When a magnesium-on-titanium substitution in tausonite (TiSrO3) is calculated with r2SCAN with HSE06 band edges (remark: a further charge may be stable), the q_max (stable charge states) is 0.00 e and the lowest thermodynamically stable charge state is -2 e.

When an interstitial magnesium atom in AlSb is calculated with HSE06 (remark: a lower state may be missing; a further charge may be stable; this method missed its lab check), the q_max (stable charge states) is 2 e.

When a hafnium-on-molybdenum substitution in 2H-MoSe2 is calculated with HSE06 (remark: a lower state may be missing), the q_max (stable charge states) is 0.00 e.

We ran DD-RSH-CAM on P on Ti's site in anatase TiO2 in I41/amd (remark: this method missed its lab check) and found that its q_max (stable charge states) is 1 e and its lowest thermodynamically stable charge state is 0.00 e.